Formula	Symmetry	System	Theory	Remark	Result
InNbO4	P2/c	+3% shear strain between [100] and [010]	PBEsol	-	energy relative to the unstrained cell 1.972 meV/atom; shear stress 1.752 GPa
Ag₅Sn	P6̄2m	ε_biax = +2% in the (0001) plane	r2SCAN	doubtful	energy relative to the unstrained cell 6.870 meV/atom
Ag₆AsPS₈	Pm	under uniaxial strain of -2.4% in the [100] direction	CHGNet 0.3.0 (machine-learned potential)	-	energy relative to the unstrained cell 0.279 meV/atom; uniaxial stress, positive in tension -0.306 GPa
β-P₂W	-	ε_biax = -2% in the (100) plane	MACE-MPA-0 (machine-learned potential)	-	energy relative to the unstrained cell 15.61 meV/atom; mean in-plane stress, positive in tension -8.896 GPa
AgAuCl₆	P312	applied [0001]–[11̄00] shear of +2.25%	MACE-MPA-0 (machine-learned potential)	-	energy relative to the unstrained cell 0.230 meV/atom; shear stress 0.133 GPa
B1 OSr	-	ε_biax = +1.2% in the (110) plane	PBEsol+D3	-	energy relative to the unstrained cell 2.992 meV/atom; mean in-plane stress, positive in tension 2.365 GPa
Ag2BiAsO6	C2	+2.4% uniaxial strain along [100], other dimensions held	HSE06	-	energy relative to the unstrained cell 5.456 meV/atom; uniaxial stress, positive in tension 5.201 GPa
Mg₃N₂	P6₃/mmc	ε_biax = +3% in the (0001) plane	optB88-vdW	-	energy relative to the unstrained cell 18.07 meV/atom; mean in-plane stress, positive in tension 6.849 GPa
AlAs₄In₄P	R3m	under uniaxial strain of -1% in the [112̄0] direction	PBEsol	-	energy relative to the unstrained cell 0.677 meV/atom; uniaxial stress, positive in tension -0.821 GPa
S₂Sb₂Se	R3̄m	biaxially strained by -2.25% in the (0001) plane, cell otherwise fixed	LDA	doubtful: it relaxed to a cell whose proportions differ from the given one's by over 8%	energy relative to the unstrained cell 11.09 meV/atom; mean in-plane stress, positive in tension -3.473 GPa
S₂SeTe₂Zn₅	Cm	ε_biax = -1% in the (001) plane	r2SCAN+rVV10	-	energy relative to the unstrained cell 1.459 meV/atom; mean in-plane stress, positive in tension -1.020 GPa
HRbS	Cmcm	ε_biax = -2% in the (001) plane	PBEsol	-	energy relative to the unstrained cell 1.415 meV/atom; mean in-plane stress, positive in tension -0.467 GPa
LaLuO₈V₂	I4̄m2	ε_biax = -0.5% in the (001) plane	r2SCAN+rVV10	-	energy relative to the unstrained cell 0.520 meV/atom; mean in-plane stress, positive in tension -1.226 GPa
Bi₂O₂Se	I4/mmm	biaxially strained by +3% in the (110) plane, cell otherwise fixed	WC	-	energy relative to the unstrained cell 18.55 meV/atom; mean in-plane stress, positive in tension 5.160 GPa
D019 Fe₃Ga	P6₃/mmc	under uniaxial strain of -0.8% in the [0001] direction	PET-OMat-S (machine-learned potential)	-	energy relative to the unstrained cell 0.557 meV/atom; uniaxial stress, positive in tension -1.804 GPa
B2NP	Pmc21	-1.2% biaxial strain in the (100) plane	PBEsol	-	energy relative to the unstrained cell 5.148 meV/atom; mean in-plane stress, positive in tension -8.043 GPa